Computed values

Sr$_8$ScHfV$_6$O$_{24}$ in Pm$\bar{3}$m (double counting: fixed, bands: r2scan, kelvin: 600) was studied in r2SCAN+DMFT at 600 K with a fixed double counting, where its magnetic-ion character at the poorer band edge in DMFT, set to 0 if gapless or if a wide band determines the gap equals 0.00 %.